Simulation summary

Formula & Space group & Case & Method & Remark & Result & expt. \\
\hline
Li2Ba2Cd3Sn3 & Cm & -1.5% biaxial strain in the (100) plane & DFT-PBEsol & doubtful: the k-mesh, or the interpolation on it, may be too coarse & E_strain 1.834 meV/atom; mean in-plane stress (negative in compression) -0.541 GPa & - \\
wurtzite SiGe & P63mc & +2.4% uniaxial strain along [11-20], other dimensions held & DFT (LDA) & - & E_strain 6.339 meV/atom; applied uniaxial stress (σ > 0 for tension) 4.023 GPa & - \\
TaWMoAl & F4̄3m, No. 216 & - & EAM (force field) & - & G_VRH 68.24 GPa; Young's modulus (Voigt–Reuss–Hill average) 184.3 GPa; elastic stiffness constant C11 273.6 GPa; elastic stiffness constant C12 171.8 GPa; elastic stiffness constant C44 83.01 GPa; Voigt-Reuss-Hill Poisson ratio ν_VRH 0.351 & - \\
Pd₃Cd₃Sb₂ & Pm, No. 6 & - & revTPSS & doubtful: it includes the strain energy of another functional's geometry & formation energy -0.27 eV/atom & - \\
MgZnSe2 & P63mc & +2.4% biaxial strain in the (0001) plane & PBE0@PBE & - & computed E_g (direct) 3.235 eV & - \\
Pb2SnTiS6 & Pm & - & rVV10 & - & minimum pair distance r_min around Pb sites 2.849 angstrom & - \\
SnC & R3m, No. 160 & - & DFT-PBEsol & - & formation energy 0.78 eV/atom & - \\
GaBP2 & P3m1 & - & PET-MAD-S 1.6 (machine-learned potential) & - & volume per atom 15.7 Å^3/atom & - \\
TiNiGeSi & Pmn21 & +4.5% shear strain between [001] and [100] & DFT-PBE & - & density of states within about 0.2 eV of the Fermi energy 0.334 states/eV per atom; E_strain 2.532 meV/atom; τ_shear 1.332 GPa & - \\
RuCoB₂ & P2₁/m, No. 11 & - & MACE-MPA-0 (machine-learned potential) & doubtful: it relaxed to a cell whose proportions differ from the given one's by over 8% & volume per atom 8.9 Å^3/atom & - \\
Ag₅LiF₆ & P3̄m1, No. 164 & -1% biaxial strain in the (0001) plane & PBE+D4 & - & computed E_g 0.00 eV & - \\
TaSi₃Ge₄ & P4̄3m, No. 215 & - & r2SCAN+rVV10 & - & formation energy 0.43 eV/atom & - \\
Th₂FeS₅ & C2/c, No. 15 & spins ferromagnetic & DFT-PBEsol & - & cell length a 14.84 angstrom; unit cell dimension b 6.144 angstrom; lattice parameter c 7.193 angstrom; ρ 6.941 g/cm³; average nearest-neighbor distance 2.566 angstrom; conventional-cell β 96.82 ° & - \\
Mn₆GaSn & P6̄m2, No. 187 & - & PET-OMat-S (machine-learned potential) & not the ground state & formation energy 0.05 eV/atom & - \\
AlN & - & +2.4% uniaxial strain along [0001], other dimensions held & GW (G0W0@PBE) & - & computed E_g 5.53 eV & unstrained AlN (adamantine, P63mc): band gap = 6.2 eV (300 K) \\
Hg2OI & C2/c & +1.6% uniaxial strain along [100], other dimensions held & PBE+D3(BJ) & - & computed E_g (direct) 0.952 eV & - \\